formula; space group; case; functional; remark; electron effective mass [m_e]
C₄H₆N₂S₃; P2₁/c; -; mBEEF; doubtful; 3.28
Br4 Ca1 Sn1; C2/m; -; LDA; -; 0.51
SrNiSeO6; P312; -; revTPSS; -; 2.11
Bi1 Li1 O2; P4/nmm; -; MGGAC; -; 0.24
Ga4Al3As7; R3; at 2 GPa; LAK; doubtful: the result may owe much to the strain of another method's geometry; 0.39
C₁₆H₆S₆; C2/c; at 1.5 GPa; rVV10; doubtful; 2.37
La2 S2 Se1; R3̄m; -; LDA (VWN); doubtful; 1.47
As1 Nb2 O10 Ta1; Cm; at 8 GPa; GGA-PBEsol; doubtful; 1.57
GaSF; P3m1; -; r2SCAN+D3(BJ); -; 0.28
Li₂PbF₆ (lithium hexafluoroplumbate(IV)); P3̄1m; -; PBEsol+SOC; -; 0.83
Hf1 K2 Li2 Te4; C2/m; -; MGGAC; doubtful; 0.44
C₄H₅BrClN₃; P1̄; at 1 GPa; r2SCAN+D3(BJ); doubtful; 3.84
Al1 Bi1 Ga2 N4; Ama2; -; r2SCAN-L; -; 0.50
As4 B5 P1; R3m; -; r2SCAN-L; -; 0.32
SrO₂ (strontium dioxide); C2/c; -; vdW-DF-cx; doubtful: the differences between the cells may be largely numerical noise or rounding; 1.19
brannerite-type zinc metavanadate; C2/m; (010) biaxial strain, ε_∥ = +3%, ε_⊥ = 0; r²SCAN; doubtful; 1.93
Cs3NbO4; I-42m; on the lattice of Rb3NbO4; mBJ; -; 1.29
Ag1 S2 Y1; C2/m; -; r²SCAN; -; 0.81
C14H18Ag2Cl4N2; C2/m; -; TASK; doubtful; 2.06
Hg1 Mg1 Te4 Zn2; R3m; -; GGA-PBEsol; -; 0.06
Li2CdSiSe4; I-42m; -; optB86b-vdW+U; -; 0.19
alpha-calcium difluoride; -; (110) plane strained biaxially by +1.5%; HSE03; -; 0.55
H16 Na2 O12 S1; P1̄; (001) plane strained biaxially by +2.25%; vdW-DF-C09; -; 0.53
Al4 As8 B3 Ga1; Cm; -; GGA-PBEsol; -; 0.14
Ca3 Mg1 Mo4 O16; C2; -; r²SCAN; doubtful; 5.02
Mn1 S4 Si1 Tl2; I4̄2m; -; r2SCAN+rVV10; -; 0.31
Ge2 In2 O5; P3̄m1; -; r²SCAN; -; 0.21
Pt1 S3 Se3 Zr2; R3; -; EV93; doubtful; 1.24
Ga1 In2 S1 Se2; P3m1; +1.2% shear deformation between [11̄00] and [0001]; r2SCAN+D3(BJ); -; 0.14
C₆H₂F₄O₂; P2₁/c; at 1 GPa; rVV10; -; 0.60
Al2 O6 Te1; P3̄1m; (112̄0) plane strained biaxially by -3%; LDA; -; 0.38
Br1 P1 Pb1 Sr1; R3m; ε_[11̄00] = +1%, uniaxial; rev-vdW-DF2; -; 0.27